Simulation summary

## copper (Fm-3m, cubic), unsupported 0.62-nm-thick nanosheet with (111) faces, made, 3 atomic planes, ordered array of 9 O adatoms per nm² on the upper surface
r²SCAN results
remark: magnetic here, unlike the bulk, perhaps spuriously
relaxed interlayer distance between layers 1 and 2 from the top: 2.092 angstrom
relaxed interlayer distance between layers 2 and 3 from the top: 2.040 angstrom

## Ir (Fm-3m), free-standing 0.67 nm thick (111) film, 3 atomic layers, with 7.8 Cl atoms/nm² adsorbed in an ordered layer on the top face
r²SCAN results
relaxed interlayer distance between layers 1 and 2 from the top: 2.169 angstrom
relaxed interlayer distance between layers 2 and 3 from the top: 2.169 angstrom

## nickel monosilicide (Pnma, orthorhombic), unsupported 0.67-nm-thick nanosheet with (010) faces, made, 4 atomic planes, ordered array of 3.5 N adatoms per nm² on the upper surface
r²SCAN results
relaxed interlayer distance between layers 1 and 2 from the top: 1.628 angstrom
relaxed interlayer distance between layers 2 and 3 from the top: 1.672 angstrom
relaxed interlayer distance between layers 3 and 4 from the top: 1.577 angstrom

## rhodium aluminide (Pm-3m, cubic), unsupported 1.12-nm-thick nanosheet with (111) faces, made, 13-atomic-layer slab with two Al-terminated surfaces
r²SCAN results
relaxed interlayer distance between layers 1 and 2 from the top: 0.850 angstrom
relaxed interlayer distance between layers 2 and 3 from the top: 0.658 angstrom
relaxed interlayer distance between layers 3 and 4 from the top: 1.041 angstrom

## nickel disilicide (Fm-3m, cubic), unsupported 0.62-nm-thick nanosheet with (111) faces, made, 6-atomic-layer slab, Si-terminated on both sides, unrelaxed spacing of 0.78 Å to the subsurface Ni layer, ordered Cl adlayer of 8 atoms/nm² on the top surface
r²SCAN results
relaxed interlayer distance between layers 1 and 2 from the top: 0.940 angstrom
relaxed interlayer distance between layers 2 and 3 from the top: 0.611 angstrom
relaxed interlayer distance between layers 3 and 4 from the top: 1.662 angstrom

## Al (Fm-3m), free-standing 1.15 nm thick (111) film, 5 atomic layers
r²SCAN results
relaxed interlayer distance between layers 1 and 2 from the top: 2.341 angstrom
relaxed interlayer distance between layers 2 and 3 from the top: 2.321 angstrom
relaxed interlayer distance between layers 3 and 4 from the top: 2.321 angstrom

## nickel monoaluminide (Pm-3m, cubic), unsupported 0.41-nm-thick nanosheet with (111) faces, made, 5-atomic-layer slab with two Al-terminated surfaces
r²SCAN results
relaxed interlayer distance between layers 1 and 2 from the top: 0.829 angstrom
relaxed interlayer distance between layers 2 and 3 from the top: 0.776 angstrom
relaxed interlayer distance between layers 3 and 4 from the top: 0.776 angstrom

## titanium disilicide (Fddd, orthorhombic), unsupported 1.24-nm-thick nanosheet with (111) faces, made, slab of 20 atomic planes with two silicon-terminated surfaces, each cut 0.28 Å above the next silicon plane, indexed with a shortest and c longest
r²SCAN results
remark: partly reconstructed from the ideal cut
relaxed interlayer distance between layers 1 and 2 from the top: 0.335 angstrom
relaxed interlayer distance between layers 2 and 3 from the top: 1.030 angstrom
relaxed interlayer distance between layers 3 and 4 from the top: 0.141 angstrom

## elemental ruthenium (P6₃/mmc, hexagonal), unsupported 1.17-nm-thick nanosheet with (10-10) faces, made, ordered oxygen adlayer of 8.7 atoms per nm² on top of a slab of 10 atomic layers, each face cut at a plane of ruthenium 0.78 Å above the next plane
r²SCAN results
remark: magnetic here, unlike the bulk, perhaps spuriously
relaxed interlayer distance between layers 1 and 2 from the top: 0.751 angstrom
relaxed interlayer distance between layers 2 and 3 from the top: 1.579 angstrom
relaxed interlayer distance between layers 3 and 4 from the top: 0.740 angstrom

## Nb (Im-3m), free-standing 0.67 nm thick (111) film, 7 atomic layers
r²SCAN results
remark: magnetic here, unlike the bulk, perhaps spuriously
relaxed interlayer distance between layers 1 and 2 from the top: 0.689 angstrom
relaxed interlayer distance between layers 2 and 3 from the top: 0.847 angstrom
relaxed interlayer distance between layers 3 and 4 from the top: 1.011 angstrom

## ruthenium monoaluminide (Pm-3m, cubic), unsupported 0.42-nm-thick nanosheet with (110) faces, made, 2-layer slab
r²SCAN results
relaxed interlayer distance between layers 1 and 2 from the top: 2.175 angstrom

## cobalt disilicide (Fm-3m, cubic), unsupported 1.13-nm-thick nanosheet with (110) faces, made, 6 atomic planes, ordered array of 5 O adatoms per nm² on the upper surface
r²SCAN results
relaxed interlayer distance between layers 1 and 2 from the top: 1.852 angstrom
relaxed interlayer distance between layers 2 and 3 from the top: 1.893 angstrom
relaxed interlayer distance between layers 3 and 4 from the top: 1.871 angstrom

## scandium trialuminide (Pm-3m, cubic), unsupported 0.71-nm-thick nanosheet with (111) faces, made, 3 atomic planes, ordered array of 3.5 Cl adatoms per nm² on the upper surface
r²SCAN results
relaxed interlayer distance between layers 1 and 2 from the top: 2.380 angstrom
relaxed interlayer distance between layers 2 and 3 from the top: 2.426 angstrom

## Au (Fm-3m), free-standing 1.24 nm thick (100) film, 6 atomic layers
r²SCAN results
relaxed interlayer distance between layers 1 and 2 from the top: 2.030 angstrom
relaxed interlayer distance between layers 2 and 3 from the top: 2.064 angstrom
relaxed interlayer distance between layers 3 and 4 from the top: 2.076 angstrom

## TiAl (P4/mmm), free-standing 0.42 nm thick (110) film, indices of the four-atom cell, 3 atomic layers, both faces Al-terminated
r²SCAN results
relaxed interlayer distance between layers 1 and 2 from the top: 1.337 angstrom
relaxed interlayer distance between layers 2 and 3 from the top: 1.337 angstrom

## cobalt metal (P6₃/mmc, hexagonal), unsupported 2.97-nm-thick nanosheet with (0001) faces, made, 15-layer slab
GGA-PBEsol results
relaxed interlayer distance between layers 1 and 2 from the top: 1.925 angstrom
relaxed interlayer distance between layers 2 and 3 from the top: 2.013 angstrom
relaxed interlayer distance between layers 3 and 4 from the top: 1.968 angstrom

## cobalt monosilicide (P2₁3, cubic), unsupported 1.75-nm-thick nanosheet with (100) faces, made, thickness 32 atomic layers, two mixed Co/Si surfaces, each cut 0.87 Å above the underlying Co/Si layer
r²SCAN results
remark: magnetic here, unlike the bulk, perhaps spuriously
interplanar spacing after geometry optimisation (planes 1 and 2 from the top, negative owing to their interchange): -0.023 angstrom
relaxed interlayer distance between layers 2 and 3 from the top: 0.608 angstrom
relaxed interlayer distance between layers 3 and 4 from the top: 0.267 angstrom

## Rh (Fm-3m), free-standing 0.4 nm thick (110) film, 3 atomic layers
r²SCAN results
remark: magnetic here, unlike the bulk, perhaps spuriously
relaxed interlayer distance between layers 1 and 2 from the top: 1.226 angstrom
relaxed interlayer distance between layers 2 and 3 from the top: 1.226 angstrom

## cobalt monoaluminide (Pm-3m, cubic), unsupported 0.42-nm-thick nanosheet with (100) faces, made, 3-atomic-layer slab with two Al-terminated surfaces
GGA-PBEsol results
relaxed interlayer distance between layers 1 and 2 from the top: 1.391 angstrom
relaxed interlayer distance between layers 2 and 3 from the top: 1.391 angstrom

## molybdenum (Im-3m, cubic), unsupported 4.01-nm-thick nanosheet with (110) faces, made, 18-layer slab
r²SCAN results
relaxed interlayer distance between layers 1 and 2 from the top: 2.125 angstrom
relaxed interlayer distance between layers 2 and 3 from the top: 2.245 angstrom
relaxed interlayer distance between layers 3 and 4 from the top: 2.234 angstrom

## niobium disilicide (P6₂22, hexagonal), unsupported 0.66-nm-thick nanosheet with (0001) faces, made, 3-layer slab
r²SCAN results
relaxed interlayer distance between layers 1 and 2 from the top: 2.180 angstrom
relaxed interlayer distance between layers 2 and 3 from the top: 2.198 angstrom

## CuAl2 (I4/mcm), free-standing 1.84 nm thick (110) film, 17 atomic layers, both faces Al-terminated and cut 1.35 Å above the next Al layer, with 4.9 N atoms/nm² adsorbed in an ordered layer on the top face
r²SCAN results
relaxed interlayer distance between layers 1 and 2 from the top: 1.236 angstrom
relaxed interlayer distance between layers 2 and 3 from the top: 0.994 angstrom
relaxed interlayer distance between layers 3 and 4 from the top: 0.827 angstrom

## TiSi (Pnma), free-standing 0.54 nm thick (010) film, 3 atomic layers
r²SCAN results
relaxed interlayer distance between layers 1 and 2 from the top: 1.796 angstrom
relaxed interlayer distance between layers 2 and 3 from the top: 1.796 angstrom

## titanium(III) nitride (Fm-3m, cubic), unsupported 1.06-nm-thick nanosheet with (100) faces, made, 5-layer slab
r²SCAN results
relaxed interlayer distance between layers 1 and 2 from the top: 2.091 angstrom
relaxed interlayer distance between layers 2 and 3 from the top: 2.122 angstrom
relaxed interlayer distance between layers 3 and 4 from the top: 2.122 angstrom